Calculated properties

According to HSE06+BSE, CaSb2O4 in C2/m has a median of the energy distribution of optical transitions of 5.786 eV.
According to PBEsol, Y2AuZn in Pmma has an E_form of -0.62 eV/atom.